LaLu3Zr4O14 (R-3m) | GGA-PBEsol | B0: 176 GPa
ordered Cd0.8Hg0.2S0.2Se0.8 (R3m) | PET-OMat-S (machine-learned potential) | B0: 45 GPa
Ni3Cu3Sn2 (Pm) | PET-OMat-S (machine-learned potential) | B0: 135 GPa
HfZrMo2C4 (C2/m) | PET-MAD-S 1.6 (machine-learned potential) | B0: 257 GPa
ordered In0.75Ga0.25P (P-43m) | PET-OMat-S (machine-learned potential) | B0: 62 GPa
Mg2BiSb3O12 (Cmm2) | GGA-PBEsol | B0: 162 GPa
Ga2AlP2As (P3m1) | GGA-PBEsol | B0: 80 GPa
Cu5NiAl2 (Pn-3m) | PET-OMat-S (machine-learned potential) | B0: 142 GPa